Simulation summary

Formula	Symmetry	Theory	Remark	Net magnetic moment [μB/atom]
tetragonal FeAlSi	I4mm, no. 107	r2SCAN	the magnetic order is undecided	0.00
monoclinic Pb₂TeO₅	C2/c, no. 15	HSE06	-	0.00
tetragonal Zr₆C₂N	P4₂/mnm, no. 136	r2SCAN	-	0.00
half-Heusler NbCoSb	F-43m	PBEsol	-	0.00
tetragonal MgCdSi₂P₄	I-4, no. 82	HSE06	-	0.00
cubic Ir₃Ge₇	Im-3m, no. 229	r2SCAN	-	0.00
orthorhombic ordered Hg₀.₂₅Zn₀.₇₅Te	Pmn2₁, no. 31	r2SCAN+rVV10	-	0.00
tetragonal TaPd	P4/nmm, no. 129	r2SCAN	-	0.00
orthorhombic CeU₃O₈	Cmmm, no. 65	HSE06	the magnetic order is undecided	0.50
BaAg4Se3	Cmcm	r2SCAN+rVV10	-	0.00
tetragonal MnFeGa	P4/mmm, no. 123	r2SCAN	-	1.13
monoclinic Ni₃GeS₄	C2, no. 5	r2SCAN	-	0.00
Ba7Pt5	C2/m	r2SCAN	-	0.00
triclinic MnGe(P₂O₇)₂	P1, no. 1	r2SCAN+U	-	0.00
orthorhombic Cu₃Cr₄Se₈	Imm2, no. 44	r2SCAN	-	0.74
orthorhombic BaTa₆O₁₆	Amm2, no. 38	r2SCANh	-	0.00